Simulation summary

According to HSEsol, a neutral Cd vacancy (site 5 of 8) in Cd8S3Se5 (P3m1) (48-atom cell) (remark: doubtful: the moment doesn't fit the electron count, so bands are partly filled on this k-mesh) has a calculated largest spacing between adjacent energy levels near the Fermi level of 1.044 eV, a calculated HOMO-LUMO gap of 0.000 eV, a total spin magnetic moment of the cell of 1 Bohr magnetons and a largest atomic spin magnetic moment of 0.439 Bohr magnetons. At the evGW0@r2SCAN level, ZrGeO4 (C2/c) shows a calculated largest spacing between adjacent energy levels near the Fermi level of 6.218 eV and a calculated HOMO-LUMO gap of 6.218 eV. According to WC, a S-on-N substitution in trilithium nitride (P6/mmm) (1 of 8 replaced) (remark: doubtful: the moment doesn't fit the electron count, so bands are partly filled on this k-mesh) has a calculated largest spacing between adjacent energy levels near the Fermi level of 0.732 eV and a calculated HOMO-LUMO gap of 0.000 eV. As measured, undoped Li3N (P6/mmm) has a band gap of 2.2 eV (300 K). According to HISS, Pb$_{3}$Zr$_{2}$TiO$_{9}$ (Amm2) has a calculated largest spacing between adjacent energy levels near the Fermi level of 4.298 eV and a calculated HOMO-LUMO gap of 4.298 eV.